DFT results

Mg2AgGaSe4 (I-42m, #121) | SevenNet-0+D3(BJ) (machine-learned potential) | volume 25.3 Å³ per atom
SiSSe (Ima2, #46) | r²SCAN+D3(BJ) | lowest optical phonon at the zone centre (negative if imaginary) 63.94 cm⁻¹
RbLiSeO4 (F-43m, #216) | MN15-L (remark: doubtful) | hole mass (harmonic mean over directions) 2.662 m_e
BaNi3Cu2 (P6/mmm, #191) | r²SCAN | resistivity from phonons at 300 K (in the basal plane) 26.67 μΩ cm | resistivity from phonons at 300 K (along c) 18.75 μΩ cm | electron-phonon coupling constant λ 0.138 | electrons' mean free path at 300 K 10.70 nm
BaSnF6 (barium hexafluorostannate) (R-3m, #166), keeping the BaIrF6 lattice | GGA-PBEsol | lowest optical phonon at the zone centre (negative if imaginary) -57.96 cm⁻¹
BaZrN2O8 (P-3m1, #164) | SevenNet-l3i5 (machine-learned potential) | volume 13.7 Å³ per atom
BaCdSe2 (P63/mmc, #194) | GGA-PBEsol | elastic constant C13 36.01 GPa | elastic constant C33 86.95 GPa | elastic constant C44 19.14 GPa | Poisson's ratio (Hill average) 0.349 | longitudinal speed of sound in a polycrystal 3.497 km/s | transverse speed of sound in a polycrystal 1.685 km/s
LiSnH (P21/m, #11) | PET-MAD-S 1.6 (machine-learned potential) | volume 17.4 Å³ per atom
ZrTiMo2Si2 (P4mm) | r²SCAN | lowest optical phonon at the zone centre (negative if imaginary) 132.6 cm⁻¹
ordered BaCdZn0.5Hg0.5Cu2 (C222, #21) | GGA-PBEsol | mean distance from Hg to its 4 nearest neighbours 2.774 Å
HfAuCu (P4/nmm, #129) | TPSS | volume 16.7 Å³ per atom
YZnPtGe2 (F222) | r²SCAN | calculated band gap 0.00 eV